crystal, symmetry, case, functional, remark, result
an N vacancy with added F near the interface of h-BN on monolayer MoS2, -, 1.8 Å into the h-BN from interface 1, HSE06+D3(BJ), one site in one model; includes a wider rearrangement of the stack; its depth differs with its charge; this method missed its lab check, CTL (+2/0) referenced to the VBM of single-layer MoS2 1.24 eV
the gas-phase dissociation MoCl2(NCMe)2⁻ (rearranged) → MoCl(NCMe)2 + Cl⁻, -, NCMe: acetonitrile, ωB97M-V//ωB97X-D3(BJ), not checked against measurements; the ion may have a lower form, dissociation energy at 0 K 1.31 eV
Si on C's site near the interface of nitrided SiO2 on the polar faces of 4H-SiC, -, "3.1 Å into the 4H-SiC from interface 2, the C face, (000-1), of 4H-SiC against nitrided SiO2, at a site bonded to 4 Si, Fermi level at the VBM of 4H-SiC, against Si and graphite", HISS, one site in one model; not checked against measurements, defect formation energy in charge state 0 3.48 eV; defect formation energy in charge state -1 7.02 eV; defect formation energy in charge state -2 9.81 eV
an extra B atom in amorphous W2N, -, "in one cell, at the most stable site, with nearby atoms W 2.14, W 2.19, W 2.20, W 2.29, W 2.29, W 2.37, W 2.49 Å away", r2SCAN meta-GGA, "a most stable site has a host atom moved to another place, and a lower one may have been missed; a learned potential made the glass", B Bader charge -1.18 e; approximate partial atomic volume of boron 6.4 Å3; max. host atom displacement (N moves most) 3.07 Å
the aqueous cleavage of the Si-Si bond of SiH2-SiH2 in the ring SiH2(SiH2)5 (a cluster model of amorphous silicon) by F⁻, -, "3 further explicit waters, etchant at 1 mol/L, associative path", PBE0-D3(BJ)/SMD//B3LYP-D4, this method missed its lab check, Gibbs free energy of the product complex relative to the separated reactants at 25 °C 0.5 kJ/mol
wurtzite aluminum nitride, P63mc, "sulfur-lithium pair (S_{N}–Li_{Al}), lowest-energy configuration for each charge state", DD-r²SCAN, not checked against measurements, "relaxation volume of the defect with charge 0 13.0 Å3; biaxial strain coefficient of the formation energy, (001) plane, tensile strain positive, charge state q = 0 -313 meV/%; dE_f/dε for uniaxial stress ∥ [100] (ε > 0 in tension, q = 0, min. over orientations) -119 meV/%; dE_f/dε for uniaxial stress ∥ [100] (ε > 0 in tension, q = 0, max. over orientations) -108 meV/%"
additional C atom in a-WN, -, "one cell, rate-limiting saddle of the minimum-barrier percolation path, N at 1.81 Å, W at 2.02, 2.06, 2.08, 2.14 and 2.28 Å, without ZPE correction", PBEsol on rescaled r²SCAN geometries, not checked against measurements; an unconverged hop may be higher; for H in metallic glasses such barriers are mostly above the measured ones; a learned potential made the glass, "Ea,perm per atom (diamond reference) 3.41 eV"
a-InGaZnO (In:Ga:Zn = 2:1:3), -, "In atom (neighbours O at 2.14, 2.18, 2.18, 2.19 and 2.25 Å; H at 1.95 Å; nearest metal Zn at 3.06 Å; 1.95 Å from the defect) at an O vacancy holding one H (charge +1; as H on metal; the missing O was bonded to 3 In and 1 Zn; nearest metals In at 2.0 Å, In at 2.1 Å, Zn at 2.5 Å, In at 2.6 Å and Zn at 3.2 Å)", r²SCAN ΔSCF, "not checked against measurements; a learned potential made the glass; without the cell's charged background, about 0.2 eV higher per unit of positive charge", ΔBE(In 3d) relative to the In mean in the defect-free film 0.09 eV
one added water molecule (whole or as two hydroxyls) in amorphous In-Ga oxide (In:Ga = 1:5), -, "at a site beside a void where it rests at charge 0 as two hydroxyls, with O bonded to Ga at 1.94 Å, In at 2.18 Å, In at 2.62 Å, and O bonded to Ga at 2.06 Å, In at 2.15 Å", DD-PBE0, "a learned potential made the glass; not checked against measurements, and a related check on crystals missed; one site in one model; includes a lasting rearrangement of the glass", ΔE(molecule → 2 OH) -0.33 eV
zinc-blende gallium phosphide, -, "phosphorus-site chlorine (Cl_{P}), net spin moment: 1 μB for charge +1, 0 μB for charge 0", r2SCAN meta-GGA, one charge is never the lowest (negative U); from an extrapolated curve; such values missed their lab check, "reorganization energy in charge state +1, from the optimized geometry of charge state 0 1.36 eV"
the reaction SiHCl3* → SiCl3* + H* on Si-terminated PtSi(011) (axes b < a < c) precovered with 15.8 Si per nm², -, 1.58 nm² cell, RPBE//rev-vdW-DF2, "the saddle has no imaginary mode on a rigid slab; the search may have missed a lower arrangement of the layer; the reactant is unbound in this method, so this means little", "ETS − EIS, with the adsorbed reactant as initial state 1.07 eV"
reaction in water of the HF2⁻ anion with the silicon nitride model compound SiF3-NHSiH3 to break the Si–N bond, -, "2 additional explicit water molecules, 1 M etchant, associative pathway, not the lowest path found", DLPNO-CCSD(T)/CBS//B3LYP-D4 plus ωB97M-V/SMD solvation, this method missed its lab check; ωB97M-V's Si-N barriers are far below those from measured etch rates, "ΔG‡(25 °C, largest rise from reactants or any earlier minimum) 30.7 kJ/mol"
gas-phase protolysis Ir(Me-amd)(CO)2 + HI → IrI(CO)2 + HMe-amd, -, "HMe-amd: N,N'-dimethylacetamidine, Me-amd: N,N'-dimethylacetamidinate", collision-limit rate theory on ωB97M-V//ωB97X-D3(BJ), "this method missed its lab check on rates; no saddle was found, and the real rate may be far lower; the pair may be trapped as a complex; a second search found a slower path, over a saddle", "log10 k∞ at 100 °C (upper limit, k∞ in cm³ molecule⁻¹ s⁻¹) -13.8; log10 k∞ at 200 °C (upper limit, k∞ in cm³ molecule⁻¹ s⁻¹) -12.2; log10 k∞ at 300 °C (upper limit, k∞ in cm³ molecule⁻¹ s⁻¹) -11.2; log10 k∞ at 400 °C (upper limit, k∞ in cm³ molecule⁻¹ s⁻¹) -10.5"
an adlayer of atomic Al on Al/Cu-terminated η2-CuAl(001) (axes b < c < a), -, 1.23 nm² cell, r²SCAN+rVV10//rev-vdW-DF2, not checked against measurements, "average formation energy per adsorbate with respect to solid Al, 12.2 adsorbates/nm² 0.02 eV; average formation energy per adsorbate with respect to solid Al, 14.6 adsorbates/nm² 0.04 eV; average formation energy per adsorbate with respect to solid Al, 17.0 adsorbates/nm² 0.06 eV"
SiH3N(CH3)2* on Si-terminated C54-TiSi2(111) precovered by I* at 5.9 nm⁻², -, 1.36 nm² surface supercell, RPBE//rev-vdW-DF2, the same calculation in rev-vdW-DF2 missed its lab check on clean surfaces; an adsorbed state may be short-lived; the layer has a lower arrangement that the search missed; it binds differently on the clean surface, ΔE_ads relative to the clean surface (positive = weaker adsorption) 0.44 eV
cubic strontium titanate, Pm-3m, strontium-site scandium (Sc_{Sr}), r2SCAN meta-GGA, -, "minimum Sc–O interatomic distance in charge state +1 2.09 Å; Δr(Sc) from the lattice site, q = +1 0.74 Å"
an O vacancy near the interface of amorphous La2O3 on amorphous HfO2, -, "4.1 Å into the amorphous HfO2 from interface 2, at a site bonded to 3 Hf, Fermi level at the VBM of amorphous La2O3, against O2 molecules", r2SCAN meta-GGA, one site in one model; not checked against measurements, defect formation energy in charge state +1 4.19 eV; defect formation energy in charge state 0 6.68 eV; defect formation energy in charge state -1 10.17 eV; defect formation energy in charge state -2 13.63 eV
one Re atom on free-standing monolayer 1H-WS2 with a vacancy of one W and all its six S neighbours, -, -, RPBE on r²SCAN+rVV10 geometries, the same calculation in r2SCAN+rVV10 missed its lab check; the empty opening is metastable, "E_bind at the most favourable binding site, free-atom reference, positive when bound 7.95 eV; ΔE at the most stable site, relative to an adatom on the defect-free sheet -7.51 eV"
W-doped rutile TiO2 (2 W on Ti sites and 1 Ti vacancy per 16 formula units), -, "lowest arrangement found, stress-free, space group Fmmm, the ideal rutile cell's axes a ≤ b", r²SCAN+rVV10, not checked against measurements; functionals disagree on whether it's polar; undoped rutile TiO2 comes out much too soft; includes local shifts around the defects, ionic polarisation using formal charges 0.0 μC/cm²
4H-silicon carbide, -, "native carbon interstitial next to silicon-site vanadium, 4H, q = 0, Cs symmetry", RPBE at r²SCAN's lattice, -, C-C bond distance at the defect site 1.365 Å
gas-phase reaction Pt(OH)F5 + H2O → Pt(OH)2F4 + HF, -, -, r²SCAN-D4//ωB97X-D3(BJ), the same calculation in ωB97M-V missed its lab check on transition metals' reaction enthalpies; strong spin-orbit coupling is left out, heat of reaction ΔH at 298 K -56.8 kJ/mol
monoclinic zirconia, -, "hafnium-carbon pair (Hf_{Zr}–C_{O}), charge +3, spin 1/2, on the O site with 3 Zr at a mean 2.09 Å, about C1 symmetry, nucleus: O with 3 Zr at 2.14 to 2.20 Å and 1 Hf at 2.30 Å, 2.54 Å from the atom with the most spin", HSE06 hybrid DFT, -, smallest-magnitude principal value of the ¹⁷O hyperfine tensor -9.81 MHz; oxygen-17 hyperfine interaction tensor eigenvalue with the middle absolute value -10.0 MHz; ¹⁷O A-tensor eigenvalue of largest magnitude -19.2 MHz; core-polarization contribution to the ¹⁷O isotropic hyperfine coupling constant 1.99 MHz
"near-interfacial germanium vacancy in a SiO2/Si0.5Ge0.5 heterostructure ((001) orientation, Si0.5Ge0.5 strained to match Si)", -, "z = 2.0 Å into Si0.5Ge0.5, with z = 0 at interface 2, site surrounded by 1 Ge and 3 Si nearest neighbours", TASK, one site in one model; one charge is only metastable; the defect moves or rebonds away from this site; includes a wider rearrangement of the stack; not converged with the cell's size; the same calculation in HSE06 missed its lab check, thermodynamic charge-state transition energy (+2/0) from the valence band top of Si0.5Ge0.5 -0.88 eV; thermodynamic charge-state transition energy (+1/0) from the valence band top of Si0.5Ge0.5 -0.90 eV
bare Al(111) slab, -, "Zr atom (bonded to 4 N, and to 2 Al of the surface) of intact adsorbed Zr(NMe2)4, adsorbed at an areal density of 0.91/nm²", RPBE ΔSCF on r²SCAN+rVV10 geometries, not checked against measurements; less sure for a transition metal in a compound, "core-level Zr 3d5/2 binding-energy shift (relative to Zr bonded to 4 N in gaseous Zr(NMe2)4, after adding the adsorbate-free surface's work function) -0.76 eV"